First-principles data

- cubic HgLu2S4 (Fd-3m, No. 227): DFT (r2SCAN) density ρ 6.63 g/cm^3, energy relative to competing phases -5 meV per atom, E_coh 4.73 eV/atom
- ErAlO3 (P63/mmc): DFT (r2SCAN) density ρ 7.02 g/cm^3, energy relative to competing phases 98 meV per atom
- CaFe2P2 (I4/mmm), no spin: DFT (r2SCAN) density ρ 4.94 g/cm^3, E_coh 4.37 eV/atom, N(EF) 0.338 per eV per atom
- tetragonal ClFK (I4/mmm, No. 139): r2SCAN+rVV10 density ρ 2.44 g/cm^3, energy relative to competing phases -23 meV per atom, E_coh 3.12 eV/atom
- cubic F6FeTl3 (Fm-3m, No. 225): r2SCAN+U density ρ 7.01 g/cm^3, energy relative to competing phases 33 meV per atom
- cubic CaPd2Sn (Fm-3m, No. 225): DFT (r2SCAN) density ρ 8.12 g/cm^3, energy relative to competing phases 64 meV per atom, E_coh 4.09 eV/atom, N(EF) 0.44 per eV per atom
- cubic Cu3O4 (Pm-3n, No. 223): r2SCAN+rVV10 density ρ 5.93 g/cm^3, energy relative to competing phases 157 meV per atom, E_coh 3.95 eV/atom, N(EF) 0.45 per eV per atom
- CaHfBi (P4/nmm): DFT (r2SCAN) density ρ 8.66 g/cm^3, energy relative to competing phases 75 meV per atom, E_coh 4.16 eV/atom, N(EF) 0.29 per eV per atom
- Mg2Si (P-62m): DFT (r2SCAN) density ρ 2.18 g/cm^3, energy relative to competing phases 96 meV per atom, E_coh 2.80 eV/atom, N(EF) 0.16 per eV per atom; vs measured: Mg2Si (antifluorite, Fm-3m): density 2 g/cm³
- LaBiI2F (P3m1): DFT (r2SCAN) density ρ 5.92 g/cm^3, energy relative to competing phases 16 meV per atom, E_coh 4.07 eV/atom
- monoclinic Nb2O6Th (C2/m, No. 12): DFT (r2SCAN) density ρ 6.70 g/cm^3, energy relative to competing phases 89 meV per atom, E_coh 7.15 eV/atom
- AgInSnS4 (Imma): DFT (r2SCAN) density ρ 4.92 g/cm^3, energy relative to competing phases -22 meV per atom, E_coh 3.47 eV/atom; vs measured: AgInSnS4 (spinel, Fd-3m): density 4.923 g/cm³ (X-ray density)